DFT results

Q: What does r²SCAN give for tantalum mononitride (P6̄2m) (ε-phase, shear system (011̄0)[0001], fully relaxed except for the applied shear stress)?
A: The effective elastic constant of the slowest sound wave at shear strain γ = 14% is 126.1 GPa and the effective elastic constant of the slowest sound wave at shear strain γ = 17.5% is 87.0 GPa.